Computed values

Experimentally, WSi2 (I4/mmm) has a work function of 4.62 eV. At the r2SCAN level, a (110) slab of tetragonal tungsten silicide shows a work function Φ of 4.2 eV. At the r2SCAN+rVV10 level, a (11-20) slab of B82-AlZr₂ [P6₃/mmc] shows a work function Φ of 4.2 eV. According to r2SCAN, a (10-10) slab of trigonal Al₂MoTi₃ [P-3m1] has a work function Φ of 4.0 eV. According to r2SCAN, the (101) surface of TaGe [Cmcm] has a work function Φ of 4.3 eV. At the r2SCAN+rVV10 level, a (111) slab of L12 Pt₃Sn [Pm-3m] shows a work function Φ of 5.3 eV. According to r2SCAN, a (213) slab of tetragonal Rh₂SnY [I4/mmm] has a work function Φ of 3.3 eV. At the r2SCAN level, a (110) slab of antiperovskite Er₃InN shows a work function Φ of 2.8 eV. According to r2SCAN, a (001) slab of orthorhombic LaRh₅Si₂ [Immm] has a work function Φ of 3.2 eV. According to r2SCAN, a (10-3) slab of monoclinic Ba₂GaZn [P2₁/m] has a work function Φ of 2.8 eV. At the r2SCAN+rVV10 level, a (110) slab of rhombohedral Ag₂SeTe₂ [R-3m] shows a work function Φ of 5.3 eV. At the r2SCAN level, a (101) slab of orthorhombic CuNbSi [Pnma] shows a work function Φ of 4.8 eV. At the r2SCAN level, the (210) surface of B20 RhSi [P213] shows a work function Φ of 4.9 eV. At the r2SCAN level, a (103) slab of orthorhombic Ga₅LaNi₂ [Immm] (no spin) shows a work function Φ of 4.1 eV. According to r2SCAN, a (110) slab of cubic MnPtSb [F-43m] has a work function Φ of 4.6 eV. At the r2SCAN level, a (023) slab of orthorhombic GaN₂V₄ [Cmcm] shows a work function Φ of 4.1 eV. According to r2SCAN+rVV10, the (0001) surface of NiAgSn2 [P-3m1] (no spin) has a work function Φ of 4.1 eV. According to r2SCAN, a (130) slab of orthorhombic OZnZr₃ [Cmcm] has a work function Φ of 3.7 eV. At the r2SCAN level, a (10-13) slab of hexagonal In₂Pt₃ [P6₃/mmc] shows a work function Φ of 4.8 eV. At the r2SCAN level, a (111) slab of A15 SiW₃ [Pm-3n] shows a work function Φ of 4.3 eV. According to r2SCAN+rVV10, the (131) surface of Sc6Se5 [C2/m] has a work function Φ of 3.2 eV. At the r2SCAN level, the (11-20) surface of BaPd2Au3 [P6/mmm] shows a work function Φ of 4.1 eV. At the r2SCAN level, a (110) slab of antiperovskite NNd₃Pb [Pm-3m] shows a work function Φ of 2.5 eV. According to r2SCAN, a (10-10) slab of hexagonal GaN₂Y₃ [P6₃/mmc] has a work function Φ of 2.5 eV. At the r2SCAN level, a (110) slab of tetragonal Ga₂InIr₃ [P4/mmm] shows a work function Φ of 5.0 eV. At the r2SCAN level, a (010) slab of orthorhombic CaPt [Cmcm] shows a work function Φ of 3.1 eV. At the r2SCAN level, a (111) slab of monoclinic Co₂Lu₂NP₂ [C2/m] shows a work function Φ of 4.2 eV. At the r2SCAN level, the (221) surface of Nb3As [Pm-3n] shows a work function Φ of 3.7 eV. Experimentally, MoSi2 (I4/mmm) has a work function of 4.5 eV. According to r2SCAN, a (001) slab of alpha-moly disilicide [I4/mmm] has a work function Φ of 4.6 eV. At the RPBE level, a (21-31) slab of rhombohedral Mo₃Se₄ [R-3] shows a work function Φ of 5.1 eV. At the PBEsol level, a (11-24) slab of hexagonal LiPdSb [P6₃/mmc] shows a work function Φ of 4.2 eV. At the r2SCAN level, the (170) surface of CaPdSn2 [Cmcm] shows a work function Φ of 3.4 eV. At the r2SCAN level, a (116) slab of tetragonal Ca₂HgP₃Pt₇ [I-4m2] shows a work function Φ of 4.5 eV.